With vdW-DF-cx, we obtain for KHfO3 (#12) (remark: doubtful) a reciprocal of the direction-averaged inverse hole effective mass of 3.663 m_0.

With r²SCAN, we obtain for Al4NP2As (Cm) (remark: doubtful) a reciprocal of the direction-averaged inverse hole effective mass of 0.486 m_0.